Computed values

With r2SCAN + T-matrix and Boltzmann transport, we obtain for gold replacing carbon in 4H-SiC (4H, hexagonal carbon site, +1 charge state, defect density 1e20 cm⁻³, electron-phonon scattering neglected, isotropic average) (remark: this method missed its lab check on dopants that give free carriers) a lattice thermal conductivity at 300 K (with only the defect's mass change) of 131 W/(m K). Calculations on germanium replacing aluminum in wurtzite AlN in P6_3mc (q = +1, without phonon-carrier scattering, orientational average) with HSE06 (partly with r2SCAN force constants) + T-matrix and Boltzmann transport (remark: the same calculation in r2SCAN missed its lab check on dopants that give free carriers; the defect's scattering is probably a little low) yield a lattice thermal conductivity at 300 K (1e17 defects/cm³) of 340 W/(m K), a lattice thermal conductivity at 300 K (1e18 defects/cm³) of 336 W/(m K), a lattice thermal conductivity at 300 K (1e19 defects/cm³) of 303 W/(m K), a lattice thermal conductivity at 300 K (1e20 defects/cm³) of 190 W/(m K) and a lattice thermal conductivity at 300 K (1e21 defects/cm³) of 71.3 W/(m K). With PBEsol (partly with r2SCAN force constants) + T-matrix and Boltzmann transport, we obtain for tin replacing germanium in zinc-blende GeSi in F-43m (ordered structure, neutral charge state, defect concentration 1×10²⁰ cm⁻³) (remark: the same calculation in r2SCAN missed its lab check; the real, disordered material conducts heat much less well) a lattice thermal conductivity at 300 K (free paths limited by boundaries to 20 nm) of 8.20 W/(m K), a lattice thermal conductivity at 300 K (free paths limited by boundaries to 100 nm) of 18.1 W/(m K) and a lattice thermal conductivity at 300 K (free paths limited by boundaries to 1000 nm) of 35.5 W/(m K). With HSE06 (partly with r2SCAN force constants) + T-matrix and Boltzmann transport, we obtain for tin replacing silicon in beta-Si3N4 (defect charge -2, off-center Sn resembling an interstitial next to a vacancy, scattering by free carriers excluded, mean over crystal directions) (remark: the same calculation in r2SCAN missed its lab check on dopants that give free carriers; the defect's scattering is probably a little low; rough, as it's largely extrapolated to long waves; this method makes the pure crystal's conductivity far too high) a lattice thermal conductivity at 300 K (1e21 defects/cm³) of 20.7 W/(m K). Calculations on carbon replacing gallium in zinc-blende GaAs (neutral charge state, 1 unpaired electron, defect concentration 1 × 10²⁰ cm⁻³) with HSE06 (partly with r2SCAN force constants) + T-matrix and Boltzmann transport (remark: the same calculation in r2SCAN missed its lab check; leaves out scattering by the defect's spin or reorientation; the change in the bonds probably reaches beyond the atoms calculated; from a small supercell, whose images affect the defect strongly) yield a lattice thermal conductivity at 300 K (with only the defect's mass change) of 38.2 W/(m K) and a lattice thermal conductivity at 300 K (with only the defect's force-constant change) of 30.4 W/(m K). With r2SCAN + T-matrix and Boltzmann transport, we obtain for substitutional scandium in diamond cubic Si (q = -1, without phonon-carrier scattering) (remark: this method missed its lab check on dopants that give free carriers; its structure depends on the supercell's size) a lattice thermal conductivity at 300 K (1e17 defects/cm³) of 164 W/(m K), a lattice thermal conductivity at 300 K (1e18 defects/cm³) of 157 W/(m K), a lattice thermal conductivity at 300 K (1e19 defects/cm³) of 125 W/(m K) and a lattice thermal conductivity at 300 K (1e20 defects/cm³) of 65.1 W/(m K). With PBEsol (partly with r2SCAN force constants) + T-matrix and Boltzmann transport, we obtain for Er on In's site in zinc-blende InP in F-43m (neutral, 1e20 defects/cm³) (remark: the same calculation in r2SCAN missed its lab check) a lattice thermal conductivity at 300 K (with only the defect's mass change) of 32.6 W/(m K) and a lattice thermal conductivity at 300 K (with only the defect's force-constant change) of 22.6 W/(m K). With HSE06 (partly with r2SCAN force constants) + T-matrix and Boltzmann transport, we obtain for interstitial chlorine in C in Fd-3m (q = -1, without phonon-carrier scattering) (remark: the same calculation in r2SCAN missed its lab check on dopants that give free carriers; from a small supercell, whose images affect the defect strongly) a lattice thermal conductivity at 300 K (1e17 defects/cm³) of 2600 W/(m K), a lattice thermal conductivity at 300 K (1e18 defects/cm³) of 2430 W/(m K), a lattice thermal conductivity at 300 K (1e19 defects/cm³) of 1650 W/(m K), a lattice thermal conductivity at 300 K (1e20 defects/cm³) of 674 W/(m K) and a lattice thermal conductivity at 300 K (1e21 defects/cm³) of 247 W/(m K).